a-Ga2O3, Ga atom (bonded to 5 O; to 4 O without the defect; 3.43 Å from the defect) at interstitial H (charge -1; as a hydroxyl; nearest metals Ga at 2.5 Å, Ga at 2.6 Å, Ga at 3.1 Å, Ga at 3.1 Å and Ga at 3.2 Å) by LAK on r2SCAN geometries (remark: such values missed their lab check; a learned potential made the glass; metals trap two of the electrons; includes a lasting rearrangement of the glass) -> quadrupole coupling C_Q of ⁷¹Ga -25.1 MHz
layered hexagonal (held flat) AlN with Ca on 8.33% of the cation sites and Hf on 8.33% of the cation sites, clamped to the wurtzite phase's (0001) plane at +2% biaxial strain, one quasi-random Al40Ca4Hf4N48 cell by r2SCAN+rVV10 (remark: the same calculation in HSE06 missed its lab check) -> calculated band gap (counting any defect levels) 2.2 eV
HfAl2O5 (amorphous), reaction Al-O + HCl → Al-Cl + H-O of one molecule with one Al-O bond, lowest-lying among such bonds considered by r2SCAN+rVV10 (remark: this method missed its lab check on reaction energies; a learned potential made the glass; the search is unsure in glasses with a metal; includes a lasting rearrangement of the glass) -> reaction energy (from the free gas and the empty glass, negative if favourable) -0.41 eV
Si0.5Ge0.5(100) with the buckled-dimer p(2×2) reconstruction, originally bare, with an adsorbed O density of 13.1 atoms nm⁻², 1.23 nm² supercell by r2SCAN+rVV10 (remark: a rebuilt layer, which a real surface needn't reach; from a provisional projection; one random arrangement of the alloy) -> mean O-Si ICOHP (added O bonded to 2 Si, with at least one of those over 0.6 Å above it) -8.61 eV, mean O-Si bond order ICOBI (added O bonded to 2 Si, with at least one of those over 0.6 Å above it) 0.75